DFT results

Pb₂HfTiN₄ (space group Cm, #8), 1 + 1 superlattice / DFT (PBEsol) / bulk modulus: 82 GPa
GeSi₂ (space group I4₁/amd, #141) / DFT (PBE) / bulk modulus: 80 GPa
Na2Ag2TeSe (space group P4/nmm), 2 + 2 superlattice / DFT (PBEsol) / bulk modulus: 36 GPa
Pd₂SiGe (space group Pmc2₁, #26), 1 + 1 superlattice / PET-OMat-S (machine-learned potential) / bulk modulus: 133 GPa
CoPtNi2Cu2 (space group P3m1), 1 + 1 superlattice / PET-OMat-S (machine-learned potential) / bulk modulus: 185 GPa
NaAgSe (space group P4/nmm, #129), 1 + 1 superlattice / SevenNet-l3i5 (machine-learned potential) / bulk modulus: 35 GPa
HgZnTeSe (space group R3m, #160) / SevenNet-l3i5 (machine-learned potential) / bulk modulus: 38 GPa
Ta₄NbVN₆ (space group P-6, #174), 1 + 1 superlattice / SevenNet-0 (machine-learned potential) / bulk modulus: 287 GPa
MoRu₂Co (space group P-6m2, #187) / MACE-MPA-0 (machine-learned potential) / bulk modulus: 286 GPa
NbWGe2Si2 (space group Cmmm) / PET-OMat-S (machine-learned potential) / bulk modulus: 169 GPa
HgZnS₂ (space group P3m1, #156) / PET-MAD-S 1.6+D3(BJ) (machine-learned potential) / bulk modulus: 65 GPa
In₃PSb₂ (space group P3m1, #156) / PET-OMAD-S (machine-learned potential) / bulk modulus: 46 GPa
TiRuPtCu (space group Pmmm, #47) / SevenNet-l3i5 (machine-learned potential) (remark: doubtful: it relaxed to a cell whose proportions differ from the given one's by over 8%) / bulk modulus: 201 GPa
AuAgInSn (space group Pmm2, #25), 1 + 1 superlattice / MACE-MPA-0 (machine-learned potential) (remark: doubtful: it relaxed to a cell whose proportions differ from the given one's by over 8%) / bulk modulus: 45 GPa
Ga₂AlBN₂As₂ (space group Pc, #7), 2 + 2 superlattice / SevenNet-l3i5 (machine-learned potential) / bulk modulus: 74 GPa
ScNbRuFe (space group P4mm, #99) / SevenNet-l3i5 (machine-learned potential) / bulk modulus: 149 GPa
Mn₂CoNiSi₂ (space group P-6m2, #187), 1 + 1 superlattice / PET-OMat-S (machine-learned potential) / bulk modulus: 184 GPa
NbMoCSi (space group P3m1, #156) / PET-OMat-S (machine-learned potential) / bulk modulus: 218 GPa
Y₃SiGeF (space group Pmm2, #25), 1 + 1 superlattice / PET-MAD-S 1.6 (machine-learned potential) (remark: doubtful: it relaxed to a cell whose proportions differ from the given one's by over 8%) / bulk modulus: 69 GPa
Ta₂Nb₂CN₂ (space group I-4m2, #119), 1 + 1 superlattice / PET-OMat-S (machine-learned potential) / bulk modulus: 288 GPa
FeCo₂Ni (space group P4/mmm, #123) / MACE-MPA-0 (machine-learned potential) / bulk modulus: 175 GPa
NaLiTa2O6 (space group R3) / MACE-MPA-0+D3(BJ) (machine-learned potential) / bulk modulus: 124 GPa
Ga₆P₅As (space group Cm, #8) / MACE-MPA-0+D3(BJ) (machine-learned potential) / bulk modulus: 84 GPa
CuGaSeS (space group P-4, #81), 2 + 2 superlattice / DFT (PBE) / bulk modulus: 67 GPa